First-principles data

Within r2SCAN, a (010)-oriented surface of AlGaIn4N6 (Cm) (5.1 Å thick film) is found to have an ionization potential of 4.93 eV.